First-principles data

Na$_8$AmSi$_6$O$_{18}$ (R-3m) by DFT-r2SCAN => effective valence band density of states (300 K) 8.1e+20 cm⁻³, spacing between the uppermost valence band and the next one of like spin 0.26 eV, energy spacing ΔE between the α- and β-spin valence-band tops 0.98 eV
Sc$_2$WFe$_5$B$_2$ (P4/mbm) by DFT-r2SCAN => DOS at the Fermi level 0.81 per eV per atom
LaRh$_3$Sn$_2$ (P6/mmm) by DFT-r2SCAN => unscreened Drude plasma energy 4.27 eV, smallest principal Drude plasma energy ħω_p 2.37 eV, lowest volume plasmon energy E$_p$ 13.75 eV, negative of the ratio of the real to the imaginary part of the permittivity at 633 nm 0.50, total solar absorptance of an opaque surface 41 %, visible light transmission (VLT) through a 10 nm film 35 %
CaAg$_4$In$_8$ (I4/mmm) by DFT-r2SCAN => nearest-neighbour bond length d(Ag–In) 2.93 Å, nearest-neighbour bond length d(Ca–In) 3.46 Å
CdZnSe2 (P3m1) by r²SCAN+rVV10 => CBM effective mass 0.12 m0
CoNb$_2$S$_6$ (P-1) by r²SCAN+rVV10 => largest sphere-integrated spin magnetisation 1.03 μB
Sr4Th3ZrN8 (R-3m) by r²SCAN + SOC => r2SCAN+SOC band gap 0.51 eV
CdAlBO$_4$ (I-4) by DFT-r2SCAN => ΔE$_{hull}$ 15 meV per atom, cohesive energy per atom 5.66 eV/atom, mass per unit volume 4.49 g/cm³
Sc$_3$Ag$_2$Zn (P-3m1) by DFT-r2SCAN (remark: metallic, and in good metals electrons carry most of the heat) => B/G 2.25, longitudinal sound velocity 4.84 km/s, transverse acoustic velocity 2.56 km/s, average speed of sound 2.86 km/s, Θ$_D$ 316 K, amorphous limit of the lattice thermal conductivity 0.76 W/m·K
LaPd5Ga2 (Immm) by DFT-r2SCAN => volume 17.7 Å^3/atom
LuO(NO$_3$) (Aem2) by r²SCAN+rVV10 => valence-band density-of-states effective mass 4.1 m0, effective valence band density of states (300 K) 2.1e+20 cm⁻³, energy separation between the two highest valence bands 0.10 eV
NiAg$_2$Zn$_3$ (Cmmm) by DFT-r2SCAN => bare plasma frequency ω$_{pl}$ 7.43 eV, rms Fermi velocity ⟨v_F²⟩^(1/2) 9.39 ×10⁵ m/s, electrical resistivity times electron MFP 8.57 ×10⁻¹⁶ Ω m², minimum plasma energy ħω_p 7.30 eV, largest intraband plasma frequency 7.54 eV, ρ × λ (best axis) 8.24 ×10⁻¹⁶ Ω m²
C$_2$H$_4$F$_7$OSb (P2$_1$/c) by r²SCAN+rVV10 => average net Bader charge per Sb atom 3.40 e, average net Bader charge per H atom 0.18 e, average net Bader charge per C atom 1.00 e, average net Bader charge per O atom -1.13 e, average net Bader charge per F atom -0.71 e
Cs$_2$ThIBr$_5$ (I4mm) by DFT-HSE06 => computed E$_g$ (direct) 4.62 eV, computed E$_g$ (with SOC) 4.32 eV, computed smallest same-k valence-to-conduction gap with SOC 4.32 eV
KMgPO$_4$ (P2$_1$/c) by DFT-HSE06 => computed E$_g$ (direct) 6.55 eV, computed E$_g$ (with SOC) 6.50 eV
Na₃Ac₃US₈ (R3̄m) by r²SCAN+rVV10 => m$_h$ (∥ ab) 2.3 m0